Calculated properties

compound	symmetry	functional	result
BaPtTe	#194	r2SCAN+rVV10	total DOS at the Fermi energy calculated with SOC 0.08 per eV per atom
LaPdTl	P-62m	r2SCAN	total DOS at the Fermi energy calculated with SOC 0.68 per eV per atom
Ni5Pt	#65	r2SCAN	total DOS at the Fermi energy calculated with SOC 1.25 per eV per atom; cohesive energy with SOC 4.71 eV per atom
In2Pd3Pt3	#47	r2SCAN	total DOS at the Fermi energy calculated with SOC 0.72 per eV per atom
Y3W2N6	I4/mmm	r2SCAN	total DOS at the Fermi energy calculated with SOC 0.22 per eV per atom; cohesive energy with SOC 6.37 eV per atom
Ti6GaSb	Amm2	r2SCAN	total DOS at the Fermi energy calculated with SOC 0.67 per eV per atom
LaAu4GaAl8	I4/mmm	r2SCAN	total DOS at the Fermi energy calculated with SOC 0.27 per eV per atom
WMoAl2	P4mm	r2SCAN	total DOS at the Fermi energy calculated with SOC 0.42 per eV per atom